Simulation summary

Calculations on polar orthorhombic (Pca21) ZrO2 with Ti on 6.25% of the cation sites ((001) film at -2% biaxial strain, one quasi-random Zr30Ti2O64 cell, single domain, axis 1 the long one and 3 along the polarization as counted from fluorite) with r2SCAN+rVV10 (remark: not checked against measurements) yield an effective piezoelectric coefficient d33,f of a clamped film along the film normal of -2.57 pm/V.
With r2SCAN meta-GGA, we obtain for polar orthorhombic (Pca21) HfO2 with Y on 6.25% of the cation sites and compensating vacancies on 1.56% of the O sites ((111) film at +1% biaxial strain, one quasi-random Hf30Y2O63 cell, single domain, axis 1 the long one and 3 along the polarization as counted from fluorite) (remark: not checked against measurements) an effective piezoelectric coefficient d33,f of a clamped film along the film normal of -1.28 pm/V.
Calculations on wurtzite AlN with 25% Mg and 12.5% Ta on the cation sublattice (single-domain (0001) epitaxial film, +3% biaxial strain, alloy modeled by one Al30Mg12Ta6N48 SQS) with DFT-LDA (remark: the same calculation in r2SCAN+rVV10 missed its lab check; functionals disagree widely) yield an effective piezoelectric coefficient d33,f of a clamped film along the film normal of 45.58 pm/V.
With r2SCAN+rVV10, we obtain for wurtzite AlN with Zn on 16.7% of the cation sites and Zr on 16.7% of the cation sites ((0001) film at 0% biaxial strain, one quasi-random Al32Zn8Zr8N48 cell, single domain) (remark: this method missed its lab check) an effective piezoelectric coefficient d33,f of a clamped film along the film normal of 7.85 pm/V.